Pb7GeO8 (Cm), at the lattice parameters of Sn7GeO8
functional: r²SCAN
remark: doubtful
direction-averaged hole mass mh (harmonic mean): 3.611 m_e

β-CdAu
functional: PBEsol
density of states N(E) averaged over approximately EF ± 0.4 eV: 0.249 states/eV per atom
maximum zone-centre vibrational frequency of the computational cell: 123.0 1/cm

HgV2P4O14 (P-1)
functional: AM05
magnetic moment per atom: 0.1 μ_B/atom

Zn3As2O8 (C2/c)
functional: PBE
me*: 0.36 m_e

HfSi5N8 (Pm)
functional: LDA
calculated Eg: 2.8 eV

HfTi2VO8 (Cmmm)
functional: LDA
heat of formation: -3.4 eV/atom

BN, isolated sheet
functional: PBEsol0
electron affinity χ: 0.6 eV

Li3Ga (Fm-3m), at the lattice parameters of Li3Ag
functional: MACE-MPA-0 (machine-learned potential)
longitudinal acoustic velocity (polycrystalline average): 4.156 km/s
transverse acoustic velocity vT in polycrystalline form: 2.529 km/s
Debye temperature ΘD from the average sound velocity: 322.4 K